{"compound": "KAsF4", "space_group": "Pmn21", "method": "r2SCAN", "remark": "doubtful: it includes the strain energy of another functional's geometry", "formation energy [eV atom⁻¹]": -2.43}
{"compound": "Ni5Co", "space_group": "P4/mmm", "method": "PET-OMat-S (machine-learned potential)", "elastic stiffness constant C44 [GPa]": 130.0, "ν_VRH": 0.295, "polycrystalline P-wave velocity [km s⁻¹]": 6.014, "polycrystalline shear wave velocity [km s⁻¹]": 3.242, "elastic-constant Debye temperature TD [K]": 487.9}
{"compound": "Ga2Mn2Y2B", "space_group": "C2/m", "system": "+1% biaxial strain in the (100) plane, other dimensions held", "method": "r²SCAN+SOC", "density of states N(E) averaged over approximately EF ± 0.2 eV [states/eV per atom]": 0.600}
{"compound": "PdCo2Se4", "space_group": "P-1", "system": "P-1 order", "method": "PBEsol", "volume [Å^3/atom]": 16.9}
{"compound": "Pd2NiSi4", "space_group": "R-3m", "method": "PBEsol", "remark": "without LO-TO splitting", "maximum zone-center phonon frequency (no LO-TO splitting) [cm-1]": 357}
{"compound": "X2-scandium monosilicate", "system": "+1.5% biaxial strain in the (001) plane", "method": "evGW0@r²SCAN", "calculated bandgap [eV]": 7.45}
{"compound": "tetragonal rutile vanadium(IV) oxide", "system": "-0.75% uniaxial strain along [110]", "method": "r2SCAN", "mean lateral strain ε_lat [%]": 0.107}
{"compound": "La3Cu4In4", "space_group": "I-43m", "method": "PET-OMat-S (machine-learned potential)", "formation energy [eV atom⁻¹]": -0.29}
{"compound": "Al8IrNiFe6", "space_group": "I4/mmm", "method": "PBEsol+DMFT", "maximum long-time d-shell magnetic moment in the paramagnetic phase [μ_B]": 0.570, "maximum equal-time d-shell moment [μ_B]": 1.714, "QP mass enhancement": 1.657}
{"compound": "PbRuO3", "space_group": "P21/m", "method": "r²SCAN+D3(BJ)", "calculated bandgap [eV]": 0.49}
{"compound": "carbon diselenide (CSe2)", "space_group": "P42/mnm", "method": "rev-vdW-DF2", "elastic stiffness constant C11 [GPa]": 6.54, "elastic stiffness constant C12 [GPa]": 3.27, "elastic stiffness constant C13 [GPa]": 6.24, "elastic stiffness constant C33 [GPa]": 6.55, "elastic stiffness constant C44 [GPa]": 3.09}
{"compound": "Sc4CGa2", "space_group": "I4/mmm", "method": "HSE06", "remark": "without LO-TO splitting", "maximum zone-center phonon frequency (no LO-TO splitting) [cm-1]": 548}
{"compound": "Sc2Sb2Se3Te3", "space_group": "Pm", "method": "r²SCAN+D3(BJ)", "volume [Å^3/atom]": 28.3}
{"compound": "C6H4BClF3PO2", "space_group": "C2/c", "method": "rVV10", "effective mass of electrons [m₀]": 5.81}
{"compound": "SO2Cl2", "space_group": "Fdd2", "method": "MACE-MPA-0+D3(BJ) (machine-learned potential)", "remark": "doubtful: it relaxed to a cell whose proportions differ from the given one's by over 8%", "volume [Å^3/atom]": 22.7}
{"compound": "CrWZrC", "space_group": "P-6m2", "system": "on the lattice of ZrTaCrC", "method": "r2SCAN", "density of states N(E) averaged over approximately EF ± 0.2 eV [states/eV per atom]": 1.021}